Simulation summary

| crystal | symmetry | system | theory | energy relative to the unstrained cell [meV/atom] | uniaxial stress, positive in tension [GPa] |
|---|---|---|---|---|---|
| tetragonal Sr₂FeO₂F₂ | I4/mmm | -3.6% strain along the [110] axis, no transverse cell relaxation | PET-OMat-S (machine-learned potential) | 11.91 | -7.054 |
| rock salt magnesium selenide | - | uniaxial strain ε = -1% along [111] | LDA | 0.676 | -1.077 |